ωB97M-V//r²SCAN+rVV10 predicts that the reaction F* + Hf(MeCp)2Me(OMe) → OMe* + Hf(MeCp)2MeF (Hf(MeCp)2Me(OMe) = methoxo(methyl)bis(methylcyclopentadienyl)hafnium) on non-crystalline HfO₂ with an areal fluorine density of 6.7 atoms nm⁻² (1.19 nm² cell) (remark: not checked against measurements; one patch of a glass that a learned potential made; the slab has a lower form) has a final-state energy with products adsorbed, relative to reactants at infinite separation of -1.54 eV, an overall energy change of reaction from isolated reactants to isolated products of -0.21 eV and a by-product desorption energy of 1.33 eV. r²SCAN+rVV10 gives the reaction O-H* + Ru(tmm)(CO)3 → O-Ru(CO)3(tmm·H)* (Ru(tmm)(CO)3 = tricarbonyl(trimethylenemethane)ruthenium) at a full inhibitor layer of phenol (bound by phenol + OH* → C6H5O* + H2O; 4.1 per nm²), less one molecule per cell, on a-SiO₂ with a surface OH coverage of 4.1 per nm² (1.45 nm² cell) (remark: not checked against measurements; one patch of a glass that a learned potential made; the slab has a lower form) a final-state energy with products adsorbed, relative to reactants at infinite separation of 1.14 eV. rev-vdW-DF2//r²SCAN+rVV10 predicts that the reaction TiI4 → TiI3* + I* at a full inhibitor layer of aniline (bound by aniline → C6H6N* + ½ H2; 4.5 per nm²), less one molecule per cell, on bare TiN(100) (1.78 nm² cell) (remark: not checked against measurements) has a final-state energy with products adsorbed, relative to reactants at infinite separation of -0.76 eV. rev-vdW-DF2//r²SCAN+rVV10 predicts that the reaction SiH2(NEt2)2 → C8H21N2Si* + H* (by C-H scission; SiH2(NEt2)2 = bis(diethylamino)silane) at a full inhibitor layer of butanethiol (bound by BuSH → C4H9S* + ½ H2; 5.7 per nm²) on Ru(0001) (clean surface) (1.57 nm² cell) (remark: not checked against measurements; the inhibitors move aside, over an unknown barrier) has a final-state energy with products adsorbed, relative to reactants at infinite separation of 2.36 eV. optB88-vdW//r²SCAN+rVV10 predicts that the reaction ZrCp(NMe2)3 → Zr(C5H5)(NMe2)2* + NMe2* (ZrCp(NMe2)3 = (cyclopentadienyl)tris(dimethylamido)zirconium) at a full inhibitor layer of (dimethylamino)trimethylsilane (bound by SiMe3(NMe2) → SiC5H14N* + ½ H2; 2.0 per nm²) on W(110) (clean surface) (1.48 nm² cell) (remark: not checked against measurements; a product has no bond to the surface, and might desorb; the inhibitors move aside, over an unknown barrier) has a final-state energy with products adsorbed, relative to reactants at infinite separation of 0.31 eV. r²SCAN+rVV10 predicts that the reaction Ru(PhEt)(Et-chd) → Ru(Et-chd)* + PhEt* (Ru(PhEt)(Et-chd) = (1-ethyl-1,4-cyclohexadiene)(ethylbenzene)ruthenium) at a full inhibitor layer of aniline (bound by aniline → C6H6N* + ½ H2; 5.4 per nm²) on Cu(111) (clean surface) (1.48 nm² cell) (remark: not checked against measurements; a surface atom is drawn up, over an unknown barrier) has a final-state energy with products adsorbed, relative to reactants at infinite separation of 1.75 eV. optB88-vdW//r²SCAN+rVV10 gives the reaction Si-H* + MoOCl4 → Si-(MoOCl4·H)* on Si(100)-(2×1), with one NH2 and one H on each dimer, and every NH2 on the same side of the row (1.18 nm² cell) (remark: not checked against measurements) a final-state energy with products adsorbed, relative to reactants at infinite separation of -0.90 eV.